{"formula": "TaNb2V3N6", "sg": "Pm", "case": "-1% uniaxial strain along [010]", "xc": "PET-OMat-S (machine-learned potential)", "strain energy per atom [meV per atom]": 1.813, "σ (uniaxial, tension positive) [GPa]": -5.826}
{"formula": "Bi2ZnAlCu12", "sg": "P-6m2, No. 187", "case": "-1.6% uniaxial strain along [11-20]", "xc": "PET-MAD-S 1.6 (machine-learned potential)", "strain energy per atom [meV per atom]": 0.821, "σ (uniaxial, tension positive) [GPa]": -1.220}
{"formula": "Cd10SSe9", "sg": "Cm, No. 8", "case": "+1.5% shear strain between [010] and [100]", "xc": "SevenNet-0 (machine-learned potential)", "strain energy per atom [meV per atom]": 0.310, "shear stress σs [GPa]": 0.224}
{"formula": "NaAgCl2", "sg": "P4/mmm", "case": "+2.4% biaxial strain in the (110) plane, other dimensions held", "xc": "DFT-PBE", "strain energy per atom [meV per atom]": 5.476, "mean in-plane normal stress in the tension-positive convention [GPa]": 1.484}